Simulation summary

HSE06-D3(BJ)//r²SCAN+rVV10 run on a-SiO₂ with an OH site density of 4.1 sites/nm², reaction O-[C3H9Si]* + Ru(acac)3 → O-Ru(acac)2* + [C3H9Si]acac (Ru(acac)3 = tris(acetylacetonato)ruthenium) at a full inhibitor layer of (dimethylamino)trimethylsilane (bound by SiMe3(NMe2) + H* → SiC3H9* + C2H7N; 2.8 per nm²), less one molecule per cell,, 1.45 nm² surface unit cell (remark: not checked against measurements; a higher saddle may lie on the way; one patch of a glass that a learned potential made; the slab has a lower form) finished: transition-state energy (relative to the separated reactants) = 2.77 eV